Computed values

With r2SCAN, we obtain for strontium rhodium germanide (SrRh₂Ge₄) in Pnma a net magnetic moment of 0.00 μB per atom.